- Ru5PdAl6 (Immm): r2SCAN meta-GGA electron-phonon resistivity at 300 K 12.0 μΩ-cm